DFT results

Calculations on neutral Li_i in TiSiC2 (P-4m2) (32-atom cell, from the pure elements) with HSE06 hybrid DFT (remark: doubtful: it includes the strain energy of another functional's geometry) yield a formation enthalpy of 0.54 eV.
With DFT (PBEsol), we obtain for neutral V_Ir (site 1 of 3) in Sr2MgIr4Ge3 (P-4m2) (30-atom cell, from the pure elements) a formation enthalpy of 1.61 eV.
Calculations on neutral V_Se (site 1 of 3) in Ge4SSe3 (P21/m) (32-atom cell, from the pure elements) with rVV10 yield a formation enthalpy of 2.21 eV.
Calculations on neutral V_O (next to 3 Zr) in lead zirconate (P21/c) (40-atom cell, from the pure elements) with r2SCAN meta-GGA yield a formation enthalpy of 6.46 eV.
With DFT (PBEsol), we obtain for neutral V_Y in YAgAl (P31m) (54-atom cell, from the pure elements) a formation enthalpy of 2.96 eV.
With rev-vdW-DF2, we obtain for neutral Si_Ga (4-fold site) in La2Pd4Ga3Si (C222) (30-atom cell, from the pure elements) (remark: doubtful: it includes the strain energy of another functional's geometry) a formation enthalpy of -0.06 eV.
Calculations on neutral V_Y in YSc4 (I4/mmm) (25-atom cell, Y-rich) with vdW-DF3-opt1 (remark: doubtful: it includes the strain energy of another functional's geometry) yield a formation enthalpy of 1.81 eV.
Calculations on a neutral S vacancy (site 1 of 3) in W2S3Se (Imm2) (24-atom cell, from the pure elements) with rVV10 yield a formation enthalpy of 3.38 eV.
Calculations on a neutral Sb-on-Ga antisite (site 5 of 5) in InGa5AsSb5 (P3m1) (36-atom cell, from the pure elements) with PET-OMat-S (machine-learned potential) yield a formation enthalpy of 1.50 eV.
With DFT (PBEsol), we obtain for neutral Al_As in InAl4AsSb4 (R3m) (70-atom cell, from the pure elements) (remark: doubtful) a formation enthalpy of 2.37 eV.
With r2SCAN+SOC, we obtain for a neutral Ti-on-Mo antisite (next to 8 Mo) in TiTa2Mo5 (I4/mmm) (32-atom cell, from the pure elements) a formation enthalpy of 0.14 eV.
Calculations on neutral V_Ga (5-fold site) in CaIrGa3 (I4mm) (25-atom cell, from the pure elements) with HSE06 hybrid DFT (remark: doubtful: it includes the strain energy of another functional's geometry) yield a formation enthalpy of 1.42 eV.
Calculations on neutral N_i in BaAgZn2 (R-3m) (32-atom cell, from the pure elements) with r2SCAN+SOC yield a formation enthalpy of -0.49 eV.
With HSE06 hybrid DFT, we obtain for neutral C_i in CsRbPtC2 (P3m1) (30-atom cell, from the pure elements) (remark: doubtful: it includes the strain energy of another functional's geometry) a formation enthalpy of 3.66 eV.
With r2SCAN meta-GGA, we obtain for a neutral Al vacancy (14-fold site) in Rh2NiAl3 (P4/mmm) (24-atom cell, from the pure elements) a formation enthalpy of 2.57 eV.
With DFT (PBEsol), we obtain for neutral V_Na in NaIrS2 (R-3m) (28-atom cell, from the pure elements) a formation enthalpy of 1.77 eV.
With DFT-LDA, we obtain for neutral V_Al (next to 5 Al, 4 Cu and 2 Ir) in Ir2Cu3Al5 (C2/m) (30-atom cell, from the pure elements) (remark: doubtful: it includes the strain energy of another functional's geometry) a formation enthalpy of 2.96 eV.
Calculations on neutral Pt_Al (next to 6 Al, 1 Ni, 3 Pt and 4 Rh) in Rh2PtNiAl4 (R-3m) (32-atom cell, from the pure elements) with r2SCAN meta-GGA yield a formation enthalpy of 1.87 eV.
With SevenNet-l3i5 (machine-learned potential), we obtain for a neutral Pd vacancy in Rh3Pd (I4/mmm) (32-atom cell, Pd-rich) a formation enthalpy of 0.83 eV.
Calculations on a neutral Sb vacancy (site 4 of 4) in In6AlSb7 (I-4m2) (28-atom cell, from the pure elements) with DFT (PBEsol) yield a formation enthalpy of 1.85 eV.
With DFT (PBEsol), we obtain for neutral V_O in Y2ScInO (P4/mmm) (30-atom cell, from the pure elements) a formation enthalpy of 6.76 eV.
Calculations on neutral V_Se (site 1 of 2) in a sheet of NbSe2I2 (30-atom cell, from the pure elements) with DFT (PBEsol) yield a formation enthalpy of 0.64 eV.
Calculations on neutral V_In (site 4 of 6) in In2NP (P3m1) (36-atom cell, from the pure elements) with DFT (PBEsol) (remark: doubtful) yield a formation enthalpy of 4.26 eV.
With DFT (PBEsol), we obtain for neutral V_In (next to 3 As and 1 P) in In2Ga3P4As (Cm) (30-atom cell, from the pure elements) a formation enthalpy of 2.10 eV.